First-principles data

crystal & symmetry & method & remark & result \\
\hline
CaH2P2O7(010) surface & C2/c & r2SCAN+rVV10 & - & E_surf 0.69 J m-2 \\
SrZn5 & P6/mmm & r2SCAN, harmonic & - & minimum optical phonon frequency at q = 0 (r2SCAN, imaginary given as negative) 94 1/cm; largest vibrational wavenumber at the Brillouin-zone centre (r2SCAN, LO shift omitted) 213 1/cm; lowest cell-doubling phonon frequency (r2SCAN, negative if imaginary) 53 1/cm; r²SCAN minimum phonon frequency (negative if imaginary, otherwise set to 0) 0 1/cm; maximum phonon frequency (r2SCAN) 222 1/cm; r2SCAN phonon frequency averaged over all modes 122 1/cm \\
Ag2CdGeTe3S & Cm & r2SCAN+rVV10 & - & magnetic moment per atom 0.00 μB/atom \\
InGa3O6 & Cm & DD-RSH-CAM with spin-orbit coupling & - & computed lowest direct band-to-band transition energy minus band gap in DD-RSH-CAM 0.31 eV \\
Sc2CBr2 & R-3m & DEVSIM, from AMSET on HSE06's bands & - & nFET on-current Ion 487 μA/μm \\
Cu2BeGeS4 & I-42m & r2SCANh & - & computed band gap 1.45 eV \\
KSbP2S6 & P21 & HSE06, with r2SCAN's spin-orbit correction & - & computed bandgap of the photodiode absorber 3.03 eV \\
EuLu2O4 & Pnma & DFT (r2SCAN) & without LO-TO splitting & top zone-centre optical mode 608 1/cm \\